Relaxed structures from a DFT study of interstitial Li at the perfect screw dislocation in Ge (Fd-3m)

They can include metastable forms and reference structures, such as a clean host or a free molecule. Learned potentials proposed many of the starting structures, and made any amorphous part.

The defect in the dipole's cell (Ge576Li, charge +1), relaxed in r2SCAN:
577
Lattice="21.2816 -19.7002 2.0054 20.7081 19.7002 -2.014 0 0 16.0607" pbc="T T T"
Ge 30.15 10.28 -0.959
Ge 13.864 6.9 -0.66
Ge 27.805 7.039 -0.704
Ge 13.868 9.358 -0.731
Ge 27.822 9.49 -0.735
Ge 16.187 10.194 -0.586
Ge 23.169 10.283 -0.55
Ge 16.188 12.652 -0.564
Ge 25.483 13.592 -0.597
Ge 18.55 6.132 -0.484
Ge 25.498 6.191 -0.523
Ge 20.862 6.977 -0.464
Ge 20.853 9.437 -0.518
Ge 23.165 12.744 -0.514
Ge 18.501 13.498 -0.486
Ge 25.499 3.733 -0.379
Ge 18.481 15.957 -0.369
Ge 18.584 3.675 -0.336
Ge 20.786 16.814 -0.334
Ge 20.725 19.269 -0.093
Ge 14.19 -0.476 0.048
Ge 27.872 -0.4 0.038
Ge 16.448 0.376 -0.031
Ge 40.824 0.394 -0.039
Ge 5.841 0.474 0.076
Ge 36.125 3.598 0.067
Ge 32.271 3.836 0.177
Ge 25.747 -3.673 0.416
Ge 14.113 -2.939 0.373
Ge 30.091 0.536 0.357
Ge 5.719 2.921 0.361
Ge 28.065 -2.831 0.561
Ge 8.051 3.67 0.622
Ge 11.833 -3.872 0.67
Ge 8.045 6.149 0.727
Ge 11.82 -6.292 0.757
Ge 30.455 -6.972 0.863
Ge 10.357 9.419 1.004
Ge 31.308 9.572 1.045
Ge 9.461 -6.963 1.097
Ge 10.359 6.951 1.088
Ge 31.258 7.157 1.074
Ge 32.768 -6.165 1.207
Ge 12.692 10.195 1.226
Ge 32.754 -3.68 1.294
Ge 28.939 6.311 1.315
Ge 26.664 10.3 1.321
Ge 7.064 -2.772 1.438
Ge 12.756 2.796 1.403
Ge 15.049 6.103 1.397
Ge 17.362 9.391 1.437
Ge 24.342 9.47 1.443
Ge 26.668 12.766 1.362
Ge 15.001 13.499 1.408
Ge 35.078 -2.904 1.508
Ge 28.767 3.89 1.464
Ge 17.37 6.933 1.496
Ge 24.341 7.011 1.495
Ge 19.678 10.236 1.486
Ge 19.671 12.694 1.516
Ge 21.983 13.54 1.516
Ge 4.751 -3.641 1.557
Ge 15.073 3.642 1.552
Ge 22.03 6.161 1.556
Ge 21.956 15.997 1.643
Ge 10.757 -0.567 1.671
Ge 34.967 -0.429 1.745
Ge 19.754 2.849 1.71
Ge 26.559 2.906 1.677
Ge 22.056 3.702 1.699
Ge 26.619 0.438 1.942
Ge 37.304 0.36 1.895
Ge 17.539 -0.457 2.038
Ge 24.364 -0.416 2.012
Ge 2.297 0.435 1.966
Ge 12.973 0.368 1.964
Ge 19.841 0.396 1.989
Ge 6.979 -0.337 2.105
Ge 20.072 -16.851 2.231
Ge 37.161 2.806 2.167
Ge 22.368 -15.988 2.276
Ge 22.226 -3.712 2.306
Ge 17.593 -2.913 2.278
Ge 22.326 -13.531 2.42
Ge 19.946 -7.011 2.437
Ge 22.261 -6.168 2.448
Ge 15.286 -3.753 2.383
Ge 24.531 -2.86 2.353
Ge 4.553 3.739 2.376
Ge 15.338 -13.645 2.542
Ge 17.657 -12.782 2.46
Ge 24.638 -12.688 2.502
Ge 17.642 -10.317 2.521
Ge 24.631 -10.228 2.54
Ge 19.96 -9.471 2.477
Ge 15.299 -6.208 2.524
Ge 26.95 -6.927 2.619
Ge 10.624 -2.89 2.618
Ge 26.948 -9.385 2.682
Ge 29.298 -3.658 2.693
Ge 32.263 3.917 2.724
Ge 12.969 -9.479 2.755
Ge 12.985 -7.031 2.752
Ge 29.287 -6.132 2.81
Ge 9.208 3.008 2.754
Ge 9.108 0.599 3.04
Ge 30.077 0.634 2.995
Ge 32.464 6.317 2.994
Ge 30.136 10.34 3.111
Ge 33.973 -7.049 3.213
Ge 8.291 -6.119 3.185
Ge 11.549 6.113 3.166
Ge 8.312 -3.647 3.286
Ge 31.607 -2.886 3.333
Ge 30.042 3.055 3.344
Ge 11.558 3.642 3.312
Ge 13.862 9.397 3.287
Ge 27.817 9.513 3.327
Ge 13.872 6.931 3.36
Ge 27.798 7.057 3.37
Ge 16.186 10.215 3.416
Ge 16.177 12.677 3.427
Ge 25.48 13.579 3.409
Ge 36.264 -3.73 3.52
Ge 18.545 6.12 3.529
Ge 25.49 6.207 3.515
Ge 20.852 9.428 3.494
Ge 23.167 10.274 3.465
Ge 23.165 12.733 3.498
Ge 18.495 13.511 3.522
Ge 38.583 -2.914 3.647
Ge 3.55 -2.841 3.622
Ge 16.265 2.814 3.621
Ge 20.858 6.97 3.551
Ge 18.473 15.971 3.637
Ge 18.577 3.663 3.68
Ge 25.462 3.75 3.678
Ge 20.78 16.821 3.677
Ge 23.184 2.884 3.753
Ge 38.534 -0.455 3.863
Ge 27.954 -0.342 3.899
Ge 33.934 0.404 3.893
Ge 40.836 0.397 3.939
Ge 20.705 19.276 3.937
Ge 3.388 -0.397 3.962
Ge 20.997 -0.431 4.031
Ge 16.31 0.369 3.991
Ge 23.278 0.429 4.008
Ge 13.991 -0.49 4.1
Ge 5.644 0.457 4.053
Ge 18.801 -16.034 4.222
Ge 23.534 -16.813 4.254
Ge 18.758 -3.737 4.303
Ge 21.063 -2.885 4.282
Ge 31.745 -0.565 4.294
Ge 36.031 3.654 4.289
Ge 18.829 -13.578 4.441
Ge 21.147 -12.729 4.436
Ge 18.785 -6.194 4.438
Ge 25.735 -3.649 4.427
Ge 14.112 -2.937 4.389
Ge 33.695 2.84 4.406
Ge 5.726 2.919 4.373
Ge 25.808 -13.505 4.512
Ge 21.134 -10.268 4.487
Ge 16.474 -9.491 4.546
Ge 23.454 -9.425 4.531
Ge 16.471 -7.031 4.517
Ge 23.446 -6.962 4.481
Ge 28.051 -2.783 4.545
Ge 14.14 -12.787 4.626
Ge 25.766 -6.117 4.579
Ge 11.778 -3.68 4.65
Ge 28.128 -12.689 4.69
Ge 14.158 -10.33 4.696
Ge 28.127 -10.233 4.705
Ge 8 3.859 4.675
Ge 11.774 -6.156 4.764
Ge 8.002 6.277 4.757
Ge 30.462 -6.989 4.884
Ge 30.455 -9.45 4.96
Ge 10.362 9.425 5.02
Ge 10.356 6.965 5.095
Ge 31.301 7.059 5.055
Ge 31.33 9.501 5.052
Ge 9.447 -6.912 5.159
Ge 32.816 -6.295 5.208
Ge 32.823 -3.872 5.273
Ge 29.001 6.191 5.325
Ge 12.691 10.208 5.27
Ge 26.639 10.333 5.349
Ge 7.077 -2.817 5.423
Ge 15.049 6.088 5.409
Ge 17.362 9.391 5.439
Ge 26.647 12.786 5.393
Ge 15.015 13.477 5.43
Ge 35.1 -2.924 5.535
Ge 12.77 2.758 5.451
Ge 28.962 3.713 5.467
Ge 17.369 6.93 5.507
Ge 24.329 7.017 5.523
Ge 24.33 9.476 5.47
Ge 19.68 10.236 5.497
Ge 19.674 12.696 5.521
Ge 21.99 13.544 5.525
Ge 4.759 -3.662 5.558
Ge 15.085 3.621 5.572
Ge 22.021 6.167 5.578
Ge 21.967 16.005 5.647
Ge 9.078 0.549 5.68
Ge 19.739 2.852 5.736
Ge 26.657 2.921 5.675
Ge 22.036 3.71 5.734
Ge 35.183 -0.448 5.808
Ge 37.449 0.371 5.932
Ge 26.815 0.47 5.925
Ge 17.534 -0.46 6.006
Ge 6.862 -0.388 5.968
Ge 24.501 -0.398 6.022
Ge 2.296 0.432 6.026
Ge 19.816 0.397 5.981
Ge 12.856 0.324 6.129
Ge 20.007 -16.849 6.2
Ge 37.257 2.816 6.23
Ge 22.329 -15.998 6.261
Ge 22.24 -3.696 6.325
Ge 17.584 -2.914 6.285
Ge 22.323 -13.54 6.43
Ge 15.28 -3.761 6.402
Ge 24.551 -2.845 6.379
Ge 4.545 3.737 6.371
Ge 17.651 -12.758 6.475
Ge 24.639 -12.697 6.515
Ge 17.644 -10.298 6.538
Ge 19.963 -9.458 6.495
Ge 19.954 -6.999 6.456
Ge 15.299 -6.218 6.531
Ge 22.27 -6.155 6.465
Ge 15.33 -13.593 6.58
Ge 24.627 -10.239 6.553
Ge 26.944 -6.957 6.625
Ge 9.211 2.873 6.619
Ge 12.972 -9.489 6.736
Ge 26.953 -9.423 6.688
Ge 12.977 -7.029 6.715
Ge 29.266 -3.668 6.674
Ge 32.487 3.65 6.691
Ge 29.269 -6.139 6.815
Ge 10.625 -3.018 6.785
Ge 31.727 -0.614 6.933
Ge 32.521 6.124 6.92
Ge 10.726 -0.609 7.063
Ge 30.155 10.283 7.114
Ge 8.264 -6.101 7.234
Ge 31.62 -3.027 7.204
Ge 11.528 6.106 7.173
Ge 33.974 -7.035 7.278
Ge 11.516 3.633 7.294
Ge 27.812 7.05 7.328
Ge 13.868 9.358 7.295
Ge 27.823 9.499 7.309
Ge 8.271 -3.638 7.351
Ge 30.192 2.895 7.438
Ge 13.865 6.9 7.367
Ge 16.189 10.189 7.427
Ge 16.194 12.644 7.437
Ge 25.479 13.597 7.443
Ge 36.287 -3.766 7.528
Ge 18.548 6.135 7.55
Ge 25.508 6.198 7.521
Ge 20.85 9.44 7.516
Ge 23.165 10.287 7.488
Ge 23.161 12.749 7.521
Ge 18.504 13.495 7.535
Ge 3.571 -2.843 7.625
Ge 20.861 6.98 7.574
Ge 18.491 15.953 7.646
Ge 38.593 -2.922 7.669
Ge 16.278 2.823 7.653
Ge 18.581 3.678 7.708
Ge 25.524 3.74 7.684
Ge 20.794 16.812 7.686
Ge 33.881 0.306 7.799
Ge 23.221 2.887 7.756
Ge 38.556 -0.468 7.922
Ge 20.742 19.267 7.921
Ge 3.531 -0.395 7.98
Ge 20.977 -0.428 8.021
Ge 27.852 -0.393 8.046
Ge 16.448 0.377 8.002
Ge 23.278 0.429 7.977
Ge 40.835 0.397 7.978
Ge 14.191 -0.476 8.082
Ge 5.847 0.468 8.101
Ge 23.518 -16.809 8.25
Ge 18.862 -16.022 8.257
Ge 18.752 -3.73 8.315
Ge 21.058 -2.882 8.294
Ge 30.07 0.556 8.321
Ge 36.105 3.626 8.333
Ge 18.836 -13.567 8.449
Ge 21.151 -12.724 8.445
Ge 25.747 -3.67 8.443
Ge 14.114 -2.94 8.406
Ge 5.725 2.917 8.376
Ge 25.809 -13.506 8.534
Ge 21.138 -10.266 8.499
Ge 23.456 -9.425 8.544
Ge 16.462 -7.033 8.535
Ge 23.446 -6.966 8.496
Ge 18.778 -6.19 8.453
Ge 33.805 2.727 8.502
Ge 14.144 -12.776 8.647
Ge 16.471 -9.493 8.566
Ge 25.767 -6.132 8.591
Ge 28.066 -2.825 8.585
Ge 8.054 3.668 8.643
Ge 14.143 -10.307 8.714
Ge 28.122 -10.217 8.749
Ge 11.835 -3.874 8.705
Ge 28.121 -12.67 8.755
Ge 11.822 -6.294 8.792
Ge 8.045 6.146 8.755
Ge 30.459 -6.979 8.891
Ge 30.459 -9.446 8.975
Ge 31.356 6.945 9.028
Ge 10.356 9.413 9.034
Ge 31.366 9.418 9.046
Ge 10.358 6.947 9.117
Ge 9.465 -6.962 9.163
Ge 32.775 -6.182 9.238
Ge 32.783 -3.705 9.326
Ge 28.992 6.287 9.314
Ge 12.692 10.184 9.257
Ge 12.75 2.796 9.434
Ge 29.018 3.87 9.414
Ge 15.046 6.104 9.428
Ge 26.666 10.299 9.361
Ge 26.667 12.766 9.401
Ge 15.026 13.431 9.432
Ge 35.13 -2.986 9.548
Ge 7.062 -2.772 9.482
Ge 17.364 6.939 9.526
Ge 24.349 7.012 9.533
Ge 17.356 9.398 9.465
Ge 24.342 9.472 9.482
Ge 19.672 10.239 9.517
Ge 19.665 12.696 9.546
Ge 21.976 13.544 9.548
Ge 4.746 -3.636 9.592
Ge 15.065 3.643 9.584
Ge 22.036 6.163 9.593
Ge 10.754 -0.566 9.705
Ge 26.733 2.91 9.679
Ge 22.07 3.703 9.747
Ge 21.95 16.001 9.675
Ge 35.053 -0.548 9.786
Ge 19.762 2.852 9.752
Ge 37.357 0.348 9.934
Ge 24.378 -0.405 10.042
Ge 2.31 0.435 9.986
Ge 12.971 0.368 9.995
Ge 19.841 0.398 10.024
Ge 26.641 0.444 9.97
Ge 17.54 -0.458 10.072
Ge 6.976 -0.337 10.142
Ge 20.075 -16.845 10.213
Ge 37.373 2.805 10.22
Ge 22.371 -15.985 10.274
Ge 22.233 -3.705 10.336
Ge 17.593 -2.915 10.31
Ge 22.322 -13.528 10.444
Ge 15.285 -3.759 10.415
Ge 24.54 -2.852 10.382
Ge 4.565 3.74 10.388
Ge 17.66 -12.768 10.492
Ge 24.636 -12.687 10.529
Ge 19.964 -9.464 10.509
Ge 19.951 -7.005 10.467
Ge 22.266 -6.162 10.478
Ge 15.339 -13.611 10.59
Ge 17.646 -10.307 10.554
Ge 24.631 -10.227 10.568
Ge 26.952 -6.928 10.646
Ge 15.299 -6.217 10.555
Ge 10.621 -2.891 10.65
Ge 26.948 -9.385 10.71
Ge 29.311 -3.662 10.714
Ge 12.985 -9.502 10.782
Ge 12.986 -7.05 10.782
Ge 29.291 -6.136 10.836
Ge 9.2 3.008 10.784
Ge 32.635 3.584 10.802
Ge 30.106 0.58 10.963
Ge 32.571 6.072 10.964
Ge 9.104 0.6 11.075
Ge 30.182 10.228 11.118
Ge 33.978 -7.065 11.246
Ge 8.294 -6.128 11.236
Ge 11.546 6.112 11.198
Ge 8.312 -3.65 11.332
Ge 30.237 2.979 11.336
Ge 11.55 3.641 11.343
Ge 13.859 9.394 11.322
Ge 27.838 9.48 11.348
Ge 31.63 -2.908 11.354
Ge 13.868 6.929 11.393
Ge 27.841 7.02 11.38
Ge 25.475 13.582 11.44
Ge 36.319 -3.829 11.533
Ge 25.522 6.194 11.539
Ge 20.845 9.432 11.525
Ge 16.186 10.204 11.458
Ge 23.161 10.278 11.495
Ge 16.18 12.66 11.477
Ge 23.158 12.738 11.53
Ge 18.539 6.126 11.56
Ge 20.853 6.973 11.579
Ge 18.495 13.503 11.56
Ge 38.61 -2.94 11.673
Ge 3.543 -2.837 11.655
Ge 16.256 2.813 11.65
Ge 18.566 3.666 11.708
Ge 25.571 3.735 11.681
Ge 18.476 15.961 11.679
Ge 20.779 16.818 11.717
Ge 23.254 2.884 11.775
Ge 38.586 -0.483 11.888
Ge 27.98 -0.359 11.916
Ge 34.065 0.239 11.913
Ge 3.383 -0.393 11.995
Ge 16.306 0.366 12.022
Ge 23.294 0.428 12.04
Ge 40.878 0.386 11.964
Ge 20.709 19.272 11.982
Ge 13.987 -0.494 12.13
Ge 21.007 -0.428 12.061
Ge 5.638 0.462 12.086
Ge 23.554 -16.811 12.253
Ge 18.946 -16.026 12.258
Ge 18.762 -3.736 12.334
Ge 21.069 -2.883 12.312
Ge 31.796 -0.578 12.269
Ge 36.291 3.637 12.283
Ge 14.109 -2.943 12.419
Ge 5.715 2.924 12.404
Ge 18.843 -13.571 12.472
Ge 25.81 -13.505 12.537
Ge 21.156 -12.721 12.468
Ge 21.141 -10.261 12.518
Ge 16.472 -7.035 12.55
Ge 23.45 -6.959 12.511
Ge 18.787 -6.195 12.47
Ge 25.741 -3.65 12.453
Ge 16.481 -9.496 12.584
Ge 23.46 -9.42 12.561
Ge 25.771 -6.116 12.608
Ge 28.062 -2.795 12.568
Ge 34.112 2.615 12.573
Ge 14.176 -12.798 12.669
Ge 28.128 -12.691 12.717
Ge 14.166 -10.34 12.735
Ge 28.125 -10.235 12.734
Ge 11.775 -3.691 12.679
Ge 7.993 3.859 12.707
Ge 11.777 -6.171 12.789
Ge 7.999 6.278 12.787
Ge 30.459 -6.998 12.913
Ge 30.453 -9.456 12.989
Ge 31.373 6.878 13.101
Ge 10.353 6.964 13.127
Ge 10.359 9.424 13.052
Ge 31.375 9.384 13.08
Ge 9.471 -6.988 13.179
Ge 32.812 -6.312 13.24
Ge 32.826 -3.894 13.306
Ge 12.687 10.205 13.305
Ge 15.046 6.087 13.441
Ge 29.021 6.158 13.36
Ge 26.647 10.318 13.363
Ge 26.651 12.774 13.411
Ge 35.156 -3.085 13.541
Ge 7.069 -2.808 13.454
Ge 12.762 2.758 13.481
Ge 29.061 3.678 13.505
Li 31.863 3.942 13.534
Ge 17.365 6.931 13.543
Ge 24.336 7.011 13.536
Ge 17.359 9.392 13.482
Ge 24.334 9.47 13.489
Ge 19.677 10.236 13.531
Ge 15.015 13.457 13.488
Ge 4.752 -3.658 13.592
Ge 15.077 3.62 13.602
Ge 22.024 6.165 13.598
Ge 19.671 12.696 13.56
Ge 21.986 13.545 13.56
Ge 9.072 0.552 13.715
Ge 19.743 2.85 13.748
Ge 26.721 2.883 13.713
Ge 22.046 3.707 13.734
Ge 21.962 16.005 13.687
Ge 35.287 -0.674 13.787
Ge 37.49 0.336 13.939
Ge 17.532 -0.463 14.034
Ge 6.855 -0.381 14.003
Ge 19.816 0.395 14.006
Ge 26.851 0.437 13.961
Ge 24.517 -0.402 14.053
Ge 2.297 0.433 14.066
Ge 20.132 -16.857 14.219
Ge 12.853 0.324 14.158
Ge 37.486 2.804 14.213
Ge 22.411 -15.995 14.284
Ge 17.583 -2.918 14.314
Ge 15.278 -3.766 14.432
Ge 22.245 -3.696 14.355
Ge 24.56 -2.848 14.409
Ge 4.549 3.74 14.416
Ge 22.337 -13.537 14.458
Ge 17.666 -12.76 14.519
Ge 24.648 -12.692 14.544
Ge 19.97 -9.457 14.529
Ge 19.957 -6.998 14.487
Ge 22.274 -6.155 14.496
Ge 15.351 -13.618 14.626
Ge 17.653 -10.3 14.576
Ge 24.633 -10.235 14.583
Ge 15.296 -6.226 14.562
Ge 26.957 -9.422 14.719
Ge 12.971 -7.038 14.746
Ge 26.945 -6.958 14.655
Ge 29.262 -3.672 14.701
Ge 9.202 2.875 14.653
Ge 12.98 -9.502 14.764
Ge 29.267 -6.141 14.844
Ge 10.624 -3.02 14.81
Ge 31.707 -0.604 14.904
Ge 10.724 -0.611 15.091
Ge 8.268 -6.115 15.232
Ge 31.608 -3.015 15.219
Ge 34.045 2.58 15.178
Ge 11.527 6.106 15.205
Ge 32.493 6.161 15.215
Ge 33.968 -7.038 15.316
Ge 11.512 3.633 15.327
Ge 8.272 -3.648 15.363
Ge 36.286 -3.792 15.599
Ge 33.938 0.18 15.624
Ge 38.587 -2.932 15.712
Ge 3.566 -2.841 15.661
Ge 16.28 2.822 15.676
Ge 30.046 2.913 15.698
Ge 23.2 2.878 15.758
Ge 38.546 -0.478 15.962
Ge 3.525 -0.393 16.021
Ge 20.976 -0.433 16.046
Ge 23.278 0.422 16.001
Ge 23.528 -16.81 16.305
Ge 19.025 -16.023 16.265
Ge 18.75 -3.734 16.345
Ge 21.057 -2.886 16.322
Ge 18.863 -13.574 16.483
Ge 21.168 -12.718 16.478
Ge 21.147 -10.263 16.531
Ge 23.448 -6.966 16.528
Ge 18.775 -6.194 16.483
Ge 25.811 -13.503 16.566
Ge 16.465 -9.499 16.601
Ge 23.462 -9.423 16.576
Ge 16.459 -7.038 16.566
Ge 25.768 -6.133 16.622
Ge 14.122 -12.786 16.705
Ge 28.123 -12.667 16.787
Ge 14.131 -10.311 16.751
Ge 28.123 -10.214 16.782
Ge 30.459 -9.44 17.007
